First-principles data

Ga3Al3N4As2 (P3m1) / HSEsol / density of states within about 0.4 eV of the Fermi level 0.072 states/eV per atom